DFT results

r2SCAN meta-GGA run on luzonite Ga3AlAs4 (P-43m), (310) surface (remark: perhaps lowered by a distortion) finished: surface energy σ = 0.98 J/m^2
r2SCAN+rVV10 run on palladium germanide PdGe2 (Pnnm), (101)-oriented surface finished: surface energy σ = 1.13 J/m^2
r2SCAN+rVV10 run on CdGa4Sb4S (11-20) surface (R3m) finished: surface energy σ = 0.64 J/m^2
r2SCAN meta-GGA run on intermetallic CaIrSn2 (112) surface (Cmcm) finished: surface energy σ = 0.88 J/m^2